DFT results

Within PET-OMat-S (machine-learned potential), Ag2BrI (R3m, rhombohedral) is found to have a mean atomic volume of 33.9 Å³/atom.